Computed values

Crystal & Symmetry & Method & Remark & Result \\
\hline
ScTiRu$_{6}$B & F$\bar{4}$3m & PET-MAD-S 1.6 (machine-learned potential) & - & highest zone-centre vibration of the computed cell 655.7 cm⁻¹; energy of mixing from Sc2Ru6B and Ti2Ru6B in the Fm-3m structure 4.711 meV/atom \\
CrMo$_{3}$C$_{2}$ & Fmm2 & SevenNet-l3i5 (machine-learned potential) & - & highest zone-centre vibration of the computed cell 514.6 cm⁻¹; energy of mixing from Cr2C and Mo2C in the I4/mcm structure 76.17 meV/atom \\
rock-salt SrS & Fm-3m & PBEsol & - & highest zone-centre vibration of the computed cell 217.7 cm⁻¹ \\
Ta$_{3}$TiSi$_{4}$ & Cmc2$_{1}$ & PET-OMAD-S (machine-learned potential) & - & highest zone-centre vibration of the computed cell 469.7 cm⁻¹; energy of mixing from TiSi and TaSi in the Pnma structure -10.96 meV/atom \\
Mo$_{6}$C$_{2}$AsP & Amm2 & PET-OMat-S (machine-learned potential) & - & highest zone-centre vibration of the computed cell 690.3 cm⁻¹ \\
ordered InTe$_{0.5}$S$_{0.5}$ & Ima2 & PET-MAD-S 1.6 (machine-learned potential) & - & highest zone-centre vibration of the computed cell 297.7 cm⁻¹ \\
CaCo$_{2}$N$_{2}$ & I4/mcm & PET-OMat-S (machine-learned potential) & - & highest zone-centre vibration of the computed cell 948.5 cm⁻¹ \\
Co$_{4}$V$_{2}$SiGe$_{3}$ & Amm2 & PET-OMat-S (machine-learned potential) & - & highest zone-centre vibration of the computed cell 476.1 cm⁻¹; energy of mixing from Co2VSi2 and Co2VGe2 in the I4/mmm structure 1.367 meV/atom \\
Bi2As2Se4TeS & P2/m & MACE-MPA-0+D3(BJ) (machine-learned potential) & - & highest zone-centre vibration of the computed cell 246.9 cm⁻¹; energy of mixing from BiAsSe2Te and BiAsSe2S in the R-3m structure 12.54 meV/atom \\
La$_{2}$Al$_{4}$Sn$_{3}$Si & Amm2 & PET-OMat-S (machine-learned potential) & doubtful: it relaxed to a cell whose proportions differ from the given one's by over 8% & highest zone-centre vibration of the computed cell 324.1 cm⁻¹; energy of mixing from LaAl2Si2 and LaAl2Sn2 in the I4/mmm structure 18.62 meV/atom \\
Y$_{3}$As$_{2}$PO$_{12}$ & C222 & MACE-MPA-0 (machine-learned potential) & - & highest zone-centre vibration of the computed cell 1039 cm⁻¹ \\
AgHg$_{3}$BiO$_{6}$ & R$\bar{3}$c & SevenNet-l3i5+D3(BJ) (machine-learned potential) & - & highest zone-centre vibration of the computed cell 524.2 cm⁻¹ \\
Pd$_{4}$MgAl$_{3}$ & Im$\bar{3}$m & EAM (force field) & - & highest zone-centre vibration of the computed cell 349.0 cm⁻¹; energy of mixing from PdAl and PdMg in the Pm-3m structure -4.753 meV/atom \\
V$_{4}$Co$_{3}$Os & Im$\bar{3}$m & MACE-MPA-0 (machine-learned potential) & - & highest zone-centre vibration of the computed cell 255.6 cm⁻¹; energy of mixing from VCo and VOs in the Pm-3m structure -11.34 meV/atom \\
Zn$_{4}$Se$_{5}$O$_{3}$ & P$\bar{4}$3m & MACE-MPA-0 (machine-learned potential) & - & highest zone-centre vibration of the computed cell 288.7 cm⁻¹ \\
TeSeO$_{4}$ & C222$_{1}$ & r2SCAN & - & highest zone-centre vibration of the computed cell 816.9 cm⁻¹ \\